Calculations on ZrTiTe4 in Cmc21 with vdW-DF-C09 (remark: doubtful: it includes the strain energy of another functional's geometry) yield a formation energy of -0.6 eV per atom.